DFT results

HfSn5N8 (I-4) / PET-OMat-S (machine-learned potential) / elastic constant C44: 65.32 GPa / Poisson's ratio (Voigt–Reuss–Hill average): 0.326 / longitudinal wave velocity of the polycrystalline aggregate: 4.754 km/s / polycrystalline shear wave velocity: 2.416 km/s / ΘD (elastic): 322.7 K
ordered GaTe₀.₅Se₀.₅ (P6̄m2) / PBE+D3(BJ) / elastic constant C44: 12.29 GPa / Poisson's ratio (Voigt–Reuss–Hill average): 0.233
AuAlSeTe (R3m) / SevenNet-0 (machine-learned potential) / elastic constant C44: 5.58 GPa / Poisson's ratio (Voigt–Reuss–Hill average): 0.398 / longitudinal wave velocity of the polycrystalline aggregate: 3.044 km/s / polycrystalline shear wave velocity: 1.252 km/s / ΘD (elastic): 138.2 K
Sr₆CN₂Se (P4/mmm) / SevenNet-0 (machine-learned potential) / elastic constant C44: 20.29 GPa